Relaxed structures from a DFT study of HCO adsorbed on Al/Co-terminated CoAl(110) precovered with 3.3 Al(CH3) per nm²

They can include metastable forms and reference structures, such as a clean host or a free molecule. Learned potentials proposed many of the starting structures, and made any amorphous part.

A slab (Al35C4Co32H10O), relaxed in rev-vdW-DF2 with the first 32 atoms held:
82
Lattice="9.8332 0 0 -3.2777 9.2708 0 0 0 22.5" pbc="T T F"
Al 0 0 6
Co 2.458 0 6
Al 4.917 0 6
Co 7.375 0 6
Co -0.819 2.318 6
Al 1.639 2.318 6
Co 4.097 2.318 6
Al 6.555 2.318 6
Al -1.639 4.635 6
Co 0.819 4.635 6
Al 3.278 4.635 6
Co 5.736 4.635 6
Co -2.458 6.953 6
Al 0 6.953 6
Co 2.458 6.953 6
Al 4.917 6.953 6
Co 0.819 1.159 8.007
Al 3.278 1.159 8.007
Co 5.736 1.159 8.007
Al 8.194 1.159 8.007
Al 0 3.477 8.007
Co 2.458 3.477 8.007
Al 4.917 3.477 8.007
Co 7.375 3.477 8.007
Co -0.819 5.794 8.007
Al 1.639 5.794 8.007
Co 4.097 5.794 8.007
Al 6.555 5.794 8.007
Al -1.639 8.112 8.007
Co 0.819 8.112 8.007
Al 3.278 8.112 8.007
Co 5.736 8.112 8.007
Co -0.817 2.321 9.998
Al 1.656 2.307 10.006
Co 4.112 2.317 9.996
Al 6.57 2.333 10.009
Al -1.636 4.635 10.02
Co 0.824 4.64 9.998
Al 3.263 4.626 9.997
Co 5.734 4.627 9.997
Co 2.471 6.946 10.029
Al 0.007 6.955 10.004
Al 4.902 6.968 10
Co 7.365 6.963 10.02
Co -0.825 9.264 10.005
Al 1.634 9.255 10.02
Co 4.093 9.268 10.03
Al 6.558 9.254 10.041
Co 5.786 1.214 11.94
Co 0.788 8.05 11.949
Co 0.885 1.168 11.98
Al 8.284 1.153 12.03
Co 2.454 3.441 11.97
Al 0.02 3.474 11.998
Co -0.801 5.8 11.981
Co 4.141 5.82 11.977
Al 6.584 5.763 12.002
Co 5.713 7.989 12.045
Al 3.37 1.113 12.072
Al 4.865 3.508 12.081
Co 7.377 3.481 12.121
Al 1.661 5.763 12.187
Al -1.652 8.106 12.19
Al 3.159 8.205 12.238
C 4.869 6.72 13.451
O 4.432 8.007 13.645
Al 6.472 2.138 13.927
Al 1.658 2.294 13.895
Al -1.507 4.769 13.931
H 5.4 6.353 14.354
C 6.352 1.964 15.88
C 1.716 2.346 15.857
C -1.388 4.924 15.886
H 5.69 1.124 16.14
H 2.662 1.911 16.219
H 1.659 3.379 16.233
H -0.666 5.708 16.159
H 0.89 1.769 16.303
H 7.341 1.763 16.323
H 7.469 5.198 16.319
H 5.955 2.877 16.352
H -1.072 3.982 16.359

A slab (Al35C4Co32H10O), relaxed in rev-vdW-DF2 with the first 32 atoms held:
82
Lattice="9.8332 0 0 -3.2777 9.2708 0 0 0 22.5" pbc="T T F"
Al 0 0 6
Co 2.458 0 6
Al 4.917 0 6
Co 7.375 0 6
Co -0.819 2.318 6
Al 1.639 2.318 6
Co 4.097 2.318 6
Al 6.555 2.318 6
Al -1.639 4.635 6
Co 0.819 4.635 6
Al 3.278 4.635 6
Co 5.736 4.635 6
Co -2.458 6.953 6
Al 0 6.953 6
Co 2.458 6.953 6
Al 4.917 6.953 6
Co 0.819 1.159 8.007
Al 3.278 1.159 8.007
Co 5.736 1.159 8.007
Al 8.194 1.159 8.007
Al 0 3.477 8.007
Co 2.458 3.477 8.007
Al 4.917 3.477 8.007
Co 7.375 3.477 8.007
Co -0.819 5.794 8.007
Al 1.639 5.794 8.007
Co 4.097 5.794 8.007
Al 6.555 5.794 8.007
Al -1.639 8.112 8.007
Co 0.819 8.112 8.007
Al 3.278 8.112 8.007
Co 5.736 8.112 8.007
Al 0.018 0.005 10.01
Al 4.91 0 10.002
Co 7.375 0 9.996
Al 1.631 2.319 10.015
Co 4.113 2.322 10.018
Al 6.558 2.311 10.006
Co 8.998 2.326 10.029
Al -1.627 4.624 10.029
Co 0.827 4.63 10.003
Al 3.275 4.643 10.024
Co 5.73 4.622 10.036
Al -0.012 6.949 10.004
Co 2.464 6.945 10.002
Al 4.923 6.943 10.012
Co -2.457 6.959 9.987
Co -0.812 9.269 10.003
Co 0.833 1.158 11.948
Co -0.807 5.807 11.94
Co 7.395 3.326 12.046
Co 2.464 3.515 11.985
Al 6.622 5.783 11.998
Co 0.81 8.142 11.97
Al 3.293 8.092 11.995
Co 5.763 8.079 11.968
Co 5.803 1.121 12.057
Al 8.283 1.062 12.101
Al 3.242 1.212 12.063
Al 4.884 3.48 12.093
Al 1.599 5.85 12.073
Co 4.107 5.801 12.094
Al 0.027 3.482 12.159
Al -1.628 8.121 12.183
C 6.554 2.122 13.488
O 6.069 3.405 13.613
Al 3.165 4.547 13.946
Al 5.055 7.044 13.919
Al 1.572 9.18 13.888
H 7.14 1.85 14.389
C 4.956 0.031 15.842
C 3.039 4.366 15.898
C 5.22 7.207 15.87
H 5.769 8.127 16.126
H 5.999 0.109 16.187
H 4.425 0.932 16.193
H 2.446 3.474 16.152
H 5.78 6.352 16.281
H 1.219 8.43 16.331
H 4.036 4.26 16.353
H 2.553 5.24 16.358
H 4.242 7.236 16.376

A slab (Al35C4Co32H10O), relaxed in rev-vdW-DF2 with the first 32 atoms held:
82
Lattice="9.8332 0 0 -3.2777 9.2708 0 0 0 22.5" pbc="T T F"
Al 0 0 6
Co 2.458 0 6
Al 4.917 0 6
Co 7.375 0 6
Co -0.819 2.318 6
Al 1.639 2.318 6
Co 4.097 2.318 6
Al 6.555 2.318 6
Al -1.639 4.635 6
Co 0.819 4.635 6
Al 3.278 4.635 6
Co 5.736 4.635 6
Co -2.458 6.953 6
Al 0 6.953 6
Co 2.458 6.953 6
Al 4.917 6.953 6
Co 0.819 1.159 8.007
Al 3.278 1.159 8.007
Co 5.736 1.159 8.007
Al 8.194 1.159 8.007
Al 0 3.477 8.007
Co 2.458 3.477 8.007
Al 4.917 3.477 8.007
Co 7.375 3.477 8.007
Co -0.819 5.794 8.007
Al 1.639 5.794 8.007
Co 4.097 5.794 8.007
Al 6.555 5.794 8.007
Al -1.639 8.112 8.007
Co 0.819 8.112 8.007
Al 3.278 8.112 8.007
Co 5.736 8.112 8.007
Co 2.458 0 9.987
Al 4.911 0.004 10.006
Al 1.647 2.33 10.015
Co 4.105 2.323 10.007
Al 6.541 2.31 9.998
Co 9.007 2.31 9.993
Al -1.63 4.636 10
Co 0.813 4.647 10.035
Al 3.282 4.633 10.011
Co 5.748 4.634 10.01
Al 0.006 6.935 10.04
Co 2.459 6.946 9.999
Co 7.371 6.949 10.037
Al 4.92 6.952 10.021
Co 4.108 9.269 10.005
Al 6.551 9.263 10.014
Co 0.792 1.121 11.956
Co 5.696 1.146 11.982
Co 2.509 3.517 11.958
Co 7.462 3.476 11.965
Co 4.118 5.784 11.98
Al -1.556 8.106 12.027
Co 0.848 8.14 11.968
Al 3.281 8.111 11.995
Al 3.213 1.194 12.071
Al 8.141 1.18 12.08
Al 0.1 3.386 12.104
Co -0.792 5.643 12.057
Al 6.536 5.797 12.081
Co 5.75 8.126 12.098
Al 4.971 3.487 12.176
Al 1.671 5.829 12.194
C 8.104 4.39 13.458
O 7.703 5.69 13.62
Al 0.128 0.102 13.926
Al 4.808 6.838 13.932
Al 1.594 9.234 13.895
H -1.235 4.016 14.378
C 4.894 0.018 15.857
C 0.292 0.279 15.876
C 4.681 6.682 15.885
H 0.957 1.121 16.124
H 3.95 0.446 16.232
H 5.719 0.641 16.238
H 3.959 5.895 16.153
H 5.661 6.404 16.306
H 1.718 8.28 16.286
H -2.567 8.637 16.329
H 9.149 0.466 16.351
H 4.365 7.62 16.366

A slab (Al35C4Co32H10O), relaxed in rev-vdW-DF2 with the first 32 atoms held:
82
Lattice="9.8332 0 0 -3.2777 9.2708 0 0 0 22.5" pbc="T T F"
Al 0 0 6
Co 2.458 0 6
Al 4.917 0 6
Co 7.375 0 6
Co -0.819 2.318 6
Al 1.639 2.318 6
Co 4.097 2.318 6
Al 6.555 2.318 6
Al -1.639 4.635 6
Co 0.819 4.635 6
Al 3.278 4.635 6
Co 5.736 4.635 6
Co -2.458 6.953 6
Al 0 6.953 6
Co 2.458 6.953 6
Al 4.917 6.953 6
Co 0.819 1.159 8.007
Al 3.278 1.159 8.007
Co 5.736 1.159 8.007
Al 8.194 1.159 8.007
Al 0 3.477 8.007
Co 2.458 3.477 8.007
Al 4.917 3.477 8.007
Co 7.375 3.477 8.007
Co -0.819 5.794 8.007
Al 1.639 5.794 8.007
Co 4.097 5.794 8.007
Al 6.555 5.794 8.007
Al -1.639 8.112 8.007
Co 0.819 8.112 8.007
Al 3.278 8.112 8.007
Co 5.736 8.112 8.007
Co 2.458 0.006 9.99
Al 4.917 0.006 10.018
Co 7.384 0 10.031
Al 1.622 2.33 10.005
Co 4.104 2.325 10.009
Al 6.543 2.309 10.022
Co 8.999 2.313 9.999
Al -1.637 4.645 10.018
Co 0.821 4.641 10.001
Al 3.259 4.632 9.997
Co 5.733 4.64 10.02
Co 2.457 6.946 9.986
Al 4.933 6.944 9.998
Al 0 6.956 9.995
Co 7.368 6.952 10.047
Al 6.557 9.257 10.04
Co -0.779 5.857 11.93
Co 0.833 1.202 11.968
Al 3.267 1.179 11.997
Co 7.325 3.434 11.96
Co 2.396 3.482 11.983
Co 4.085 5.864 11.97
Co 5.635 8.043 12.046
Co 0.823 8.115 11.973
Al 3.232 8.129 12.003
Al 8.257 1.133 12.095
Co 5.729 1.177 12.131
Al -0.091 3.522 12.069
Al 4.835 3.544 12.081
Al -1.608 8.173 12.124
Al 6.665 5.699 12.224
Al 1.65 5.814 12.175
C 4.729 6.806 13.451
O 6.087 6.826 13.644
Al 1.578 2.29 13.895
Al 6.646 2.483 13.945
Al 1.506 9.149 13.932
H 4.208 7.178 14.358
C 1.578 2.351 15.857
C 6.776 2.653 15.897
C 1.37 8.985 15.885
H 0.723 8.134 16.148
H 0.691 2.9 16.214
H 7.352 3.554 16.158
H 4.227 0.621 16.345
H 1.542 1.339 16.29
H 7.282 1.782 16.343
H 2.469 2.866 16.25
H 2.36 8.816 16.339
H 5.783 2.735 16.367

A slab (Al35C4Co32H10O), relaxed in rev-vdW-DF2 with the first 32 atoms held:
82
Lattice="9.8332 0 0 -3.2777 9.2708 0 0 0 22.5" pbc="T T F"
Al 0 0 6
Co 2.458 0 6
Al 4.917 0 6
Co 7.375 0 6
Co -0.819 2.318 6
Al 1.639 2.318 6
Co 4.097 2.318 6
Al 6.555 2.318 6
Al -1.639 4.635 6
Co 0.819 4.635 6
Al 3.278 4.635 6
Co 5.736 4.635 6
Co -2.458 6.953 6
Al 0 6.953 6
Co 2.458 6.953 6
Al 4.917 6.953 6
Co 0.819 1.159 8.007
Al 3.278 1.159 8.007
Co 5.736 1.159 8.007
Al 8.194 1.159 8.007
Al 0 3.477 8.007
Co 2.458 3.477 8.007
Al 4.917 3.477 8.007
Co 7.375 3.477 8.007
Co -0.819 5.794 8.007
Al 1.639 5.794 8.007
Co 4.097 5.794 8.007
Al 6.555 5.794 8.007
Al -1.639 8.112 8.007
Co 0.819 8.112 8.007
Al 3.278 8.112 8.007
Co 5.736 8.112 8.007
Al 0.008 0.01 9.995
Al 4.911 0.004 10.006
Al 1.635 2.313 10.017
Co 4.103 2.329 10
Al 6.559 2.298 9.997
Co 9.003 2.314 9.998
Al -1.633 4.633 10.003
Co 0.815 4.646 10.027
Al 3.289 4.647 10.029
Co 5.74 4.636 10.022
Al -0.016 6.947 10.044
Co 2.458 6.941 10.009
Al 4.914 6.948 10.017
Co 7.373 6.945 10.021
Co -0.812 9.268 9.995
Co 4.103 9.269 9.992
Co 0.796 1.125 11.944
Co 5.753 8.118 11.945
Co 5.728 1.126 11.969
Co 7.491 3.444 11.983
Co 2.51 3.522 11.975
Al 3.284 8.109 11.996
Co 0.822 8.164 11.98
Al 3.232 1.22 12.072
Al 0.12 3.406 12.11
Al 5.014 3.429 12.083
Co -0.821 5.649 12.051
Co 4.115 5.785 12.125
Al 6.533 5.799 12.068
Al 1.599 5.851 12.099
Al -1.625 8.128 12.111
Al 8.185 1.116 12.184
C 8.107 4.4 13.463
O 7.687 5.698 13.611
Al 3.224 4.5 13.947
Al 5.05 7.157 13.925
Al 1.624 9.269 13.895
H -1.232 4.043 14.389
C 4.937 0.069 15.856
C 3.128 4.312 15.9
C 5.136 7.331 15.878
H 5.653 8.265 16.149
H 5.906 0.436 16.229
H 4.155 0.755 16.222
H 2.567 3.403 16.166
H 4.131 4.241 16.349
H 5.704 6.492 16.311
H 4.14 7.339 16.345
H 1.468 8.351 16.302
H 2.62 5.173 16.362
